[DFT-PBEsol] TiYAl2O6 [P4/mmm], at 20 GPa: unit-cell parameter a = 3.548 Å, c lattice constant = 7.053 Å, mass per unit volume = 5.362 g/cc, average nearest-neighbor distance ⟨dNN⟩ = 1.907 Å, ⟨dNN⟩ (Ti site, 12-fold coordination) = 2.483 Å
[DFT-PBE] NaLiSn₄As₄ [#10]: volume = 26 Å³ per atom
[rSCAN] NbMoCN [#5], -2% biaxial strain in the (001) plane: theoretical Eg = 0.0 eV
[DFT-PBE] BaPbO2S [P4/mmm], at 4.5 GPa: unit-cell parameter a = 4.360 Å, c lattice constant = 5.100 Å, mass per unit volume = 6.998 g/cc, average nearest-neighbor distance ⟨dNN⟩ = 2.435 Å, minimum first-shell coordination distance d_min of Pb = 2.180 Å, distance from Pb to its farthest first-shell neighbor = 2.180 Å
[LAK] Heusler TiCo₂Sn [#225], at 3 GPa (remark: doubtful): average DOS within approximately ±0.2 eV of the Fermi level = 0.185 states/eV per atom
[DFT-PBEsol] cubic LaAlO₃ [#221], +2% biaxial strain in the (111) plane: average electron effective mass = 0.56 m_e
[DFT (r2SCAN)] Li₂CaSiO₄ [#152]: theoretical lowest direct bandgap = 5.688 eV
[HSE06@PBE] Li₂SrNb₂O₇ [#63], +0.75% biaxial strain in the (001) plane: theoretical lowest direct bandgap = 3.705 eV